Calculated properties

Hf₅Ni₂₁Pt₅Te₁₀ (I4, No. 79) by r²SCAN → volume 17.2 Å³ per atom
Gd₂Mo₃O₁₂ (Pba2, No. 32) by HSE06 → computed band gap 5.10 eV
CdAl2SnAs4 (I-4) by HSE06 → computed least direct gap 1.21 eV
C₂KSb (Cmcm, No. 63) by r²SCAN → shear modulus 32 GPa, Young's modulus 78 GPa